First-principles data

Ge2La2Sc [#127] by hybrid DFT (HSE06) -> calculated bandgap energy 0.00 eV
SnTe2Zn [#186], sheet, 3 monolayers by r2SCAN+D3(BJ) -> calculated bandgap energy 0.00 eV
Br2ClCr [#12], sheet, 1 layer thick by hybrid DFT (HSE06) -> calculated bandgap energy 3.28 eV
(1 1 0) S3SnTeW surface [#44], 10.5 Å thin film by hybrid DFT (HSE06) -> calculated bandgap energy 0.00 eV
(1 0 0) Pb3S2Se surface [#71], 10.5 Å thin film by DFT (LDA) -> calculated bandgap energy 0.00 eV
Fe6Co5Ni [P-3m1] by hybrid DFT (HSE06) -> calculated bandgap energy 0.00 eV
SnTe3 [P4/mmm], (110) surface, 15.7 Å film by DFT (r2SCAN) -> calculated bandgap energy 0.00 eV
Cu3Si2 [R-3m], (10-11) surface, 6.9 Å film by hybrid DFT (HSE06) -> calculated bandgap energy 0.00 eV
RbNbCl6 [R-3m], (11-20) surface, 9.6 Å film by HSE12s -> calculated bandgap energy 3.52 eV
AlCl6Sc [#146] by rev-vdW-DF2 -> calculated bandgap energy 3.64 eV
(1 0 0) La4SSe5 surface [#71], 6.5 Å thin film by hybrid DFT (HSE06) -> calculated bandgap energy 0.00 eV
Fe4MoTa [#164] by HISS -> calculated bandgap energy 0.00 eV
Ag3Nb2Pd5Pt2 [#8] by DFT-PBEsol -> calculated bandgap energy 0.00 eV
brookite titanium dioxide [#61] by DFT-PBEsol -> calculated bandgap energy 2.34 eV; vs measured: band gap 3.1 eV (brookite)
TaVGe [Pnma] by HISS -> calculated bandgap energy 0.00 eV
Ag2GeS2Te [Imm2], (010) surface, 5.9 Å film by hybrid DFT (HSE06) -> calculated bandgap energy 1.24 eV